compound	system	functional	shortest adsorbate–surface F–Ti distance [Å]
F2 adsorbed on bare TiN(100)	coverage 0.86 per nm², reacted: split into 2 × F (on Ti), 1 F-F bond opened	rev-vdW-DF2	1.81